First-principles data

formula & symmetry & system & functional & remark & EA [eV] & measured \\
\hline
tricalcium tungstate & R3̄ & (011̄2) facet, terminated by CaO₂ over Ca, from the bulk band edges & HSE & - & 0.78 & - \\
LiSr₃RuO₆ & R3̄c & (112̄0) facet, terminated by 2 Sr over 2 O, from the bulk band edges & HSE & - & 1.21 & - \\
Cd₂GeSiP₄ & I4̄ & (001) facet, terminated by half a plane of CdGe over 2 P, from the bulk band edges & r²SCAN & - & 3.19 & - \\
BaIrSbO₆ & P312 & (101̄1) facet, terminated by 2 O over Ir, from the bulk band edges & r²SCAN & - & 5.17 & - \\
sodium ferrate(IV) & P1̄ & (112) facet, terminated by O (out of NaO) over Na, Na (out of NaO) and NaFe, from the bulk band edges & r2SCAN+U & - & 3.35 & - \\
1T-zirconium disulfide & P3̄m1 & (0001) facet, terminated by S over Zr, from the bulk band edges & r2SCAN+rVV10 & - & 5.39 & - \\
GdLuO3 & Pnma & (110) surface, ending in Gd (out of GdO) over O, O (out of GdO), O, 2 Lu, O, GdO, O, O, GdO and O, from the bulk band edges & r²SCAN & - & -0.07 & - \\
Sr2NdBiO6 & P21/c & (001) surface, ending in 2 O over NdBi, from the bulk band edges & r²SCAN & 4f levels left out & 3.11 & - \\
alpha-beryllium oxide & - & (213̄0) facet, terminated by BeO over BeO, from the bulk band edges & HSE & - & -1.18 & BeO (P63mc): electron affinity 1.5 eV \\
Rb₃Er(PO₄)₂ & P3̄m1 & (011̄1) facet, terminated by half a plane of Rb over O, from the bulk band edges & HSE & 4f levels left out & -0.59 & - \\
LaSiAs₃ & Pna2₁ & (100) facet, terminated by 2 As over Si, from the bulk band edges & HSE & - & 4.29 & - \\
double perovskite barium zinc tungstate & - & (100) facet, terminated by O over 2 Ba, from the bulk band edges & HSE & - & 0.32 & - \\
CaY₂O₄ & Fd3̄m & (311) facet, terminated by half a plane of Y over 3 O, from the bulk band edges & r²SCAN & - & 0.32 & - \\
TlCdBr₃ & Pnma & (101) facet, terminated by Br over Tl, from the bulk band edges & HSE & - & 3.29 & - \\
ThRhSb & F-43m & (110) surface, ending in ThRhSb over ThRhSb, from the bulk band edges & HSE & - & 2.71 & - \\
AsTeSe & C2/m & (201̄) facet, terminated by Se over Te, from the bulk band edges & r2SCAN+rVV10 & - & 4.29 & - \\